Simulation summary

We ran r²SCAN on the (10-11) face of rhombohedral Ni6Nb2Ta5 (R-3m) (8.3 Å film) and found that its density of states within about 0.2 eV of the Fermi energy is 1.023 states/eV per atom.

We ran rVV10 on a two-dimensional crystal of hexagonal PbAt2 (P63mc) (1 layer) and found that its effective mass of electrons is 0.19 m₀.

When the (10-10) face of rhombohedral Ru4Zr3Sc (R-3m) (3.9 Å film) is calculated with vdW-DF-C09, the computed E_g is 0.00 eV.

When the (001) face of orthorhombic Ti3Sc (Pmmn) (20.9 Å film) is calculated with GGA-PBEsol, the γ_surf is 1.72 J/m².

When the (001) face of tetragonal BiZr (P4/nmm) (18.8 Å film) is calculated with GGA-PBEsol, the electron work function is 4.49 eV.

When orthorhombic Pb2SSe (Fmmm) is calculated with BEEF-vdW (remark: doubtful), the harmonic mean of the directional hole effective masses is 0.141 m₀.

We ran PBEsol+U on a bismuth-on-copper substitution (Bi_{Cu}) in triclinic WCuO4 (P-1) (1 in 4) (remark: not the ground state) and found that its total spin magnetic moment of the cell is 2 Bohr magnetons and its largest local spin magnetic moment μ_spin is 0.518 Bohr magnetons.

We ran optPBE-vdW on a tellurium-on-selenium substitution (Te_{Se}) in trigonal TaHfS2Se2 (P-3m1) (1 in 8) and found that its density of states within about 0.4 eV of the Fermi energy is 0.351 states/eV per atom.

We ran DFT-LDA on MgY3Zn4 (R-3m) and found that its density of states within about 0.4 eV of the Fermi energy is 0.643 states/eV per atom.

We ran r2SCAN+SOC on monoclinic Mo4V2TiZrN8 (C2/m) and found that its computed E_g is 0.00 eV.

We ran r²SCAN on FrLiZnPo2 (I-4m2) and found that its computed smallest valence-to-conduction band gap at the same k-point is 1.029 eV.

When a neutral In-on-Sc antisite in Sc2Pt2In (P4/mbm) (30-atom cell, from the pure elements) is calculated with r2SCAN+D3(BJ)+SOC (remark: doubtful: it includes the strain energy of another functional's geometry), the E_form is 1.74 eV.

When a bismuth-on-antimony substitution (Bi_{Sb}) in hexagonal FeZr5Sb3 (P63/mcm) (1 in 12) is calculated with PBEsol+DMFT (remark: doubtful: the cell may not be fully relaxed), the largest long-lived d-shell local moment in the paramagnetic state is 1.022 Bohr magnetons.

When a neutral antimony-on-arsenic antisite defect (Sb_{As}) (site 2 of 6) in rhombohedral AlGa3As3Sb (R3m) (48-atom cell, from the pure elements) is calculated with HSE (remark: doubtful: it includes the strain energy of another functional's geometry), the E_form is 0.54 eV.

When orthorhombic AgCs2As (Cmcm) is calculated with HSE, the atomic volume is 37.7 Å^3/atom.

When a neutral iron-on-vanadium antisite defect (Fe_{V}) (site 1 of 2) in orthorhombic GaFeV2 (Ama2) (32-atom cell) is calculated with GGA-PBEsol, the density of states within about 0.4 eV of the Fermi energy is 0.779 states/eV per atom.